First-principles data

r2SCAN run on Ga2In3N5 in Imm2 finished: volume = 13.8 Å^3/atom
r2SCAN run on Na4Rb2KCsTe4 in I4mm finished: volume = 37.8 Å^3/atom
HSE06 run on Rb3CsSe2 in P-4m2 finished: volume = 45.5 Å^3/atom
r2SCAN+D3(BJ) run on ZnSiN2 in R3m, -1% biaxial strain in the (10-10) plane finished: volume = 10.2 Å^3/atom
HISS+SOC run on GaInAl2PSb3 in Amm2 finished: volume = 27.8 Å^3/atom
r2SCAN run on Sn3S2Se in P4/mmm finished: volume = 25.4 Å^3/atom
r2SCAN run on CaCdAg4S4 in C2/m finished: volume = 20.4 Å^3/atom
HSE06 run on Fe5Si in Cmmm finished: volume = 12.3 Å^3/atom